Computed values

m-HfO2(001) on a-SiO2, added Hf atom (bonded to 6 O at 1.92 to 2.23 Å; 1.1 Å into the amorphous SiO2 from the interface) at interstitial Hf (charge -2; 1.1 Å into the amorphous SiO2 from the interface) in a stack | PBEsol ΔSCF on HSE06 geometries (remark: atoms' shifts narrowly missed their lab check; one small model of the interface; includes a wider rearrangement of the stack; atoms move off their sites; the frozen core made Hf's shifts 21% too large in test molecules; includes this model's interface dipole) | E_B(Hf 4f) − mean E_B(Hf 4f, interior of defect-free monoclinic HfO2): -1.37 eV | Hf 4f binding energy shift due to initial-state effects, taking as reference the mean line inside the defect-free monoclinic HfO2 layer: -1.33 eV | Hf 4f final-state shift relative to the mean line of the defect-free monoclinic HfO2 interior: -0.04 eV
baddeleyite-type HfO2, H_i-V_Hf associate, charge -1, atom: Hf with 6 O at 2.03 to 2.21 Å, 3.5 Å from the defect | HSE06 ΔSCF on r2SCAN geometries (remark: such values missed their lab check, which had only other elements; the frozen core may make Hf's shifts 10 to 20% too large) | E_B(Hf 4f) − E_B(Hf 4f, perfect crystal): -0.11 eV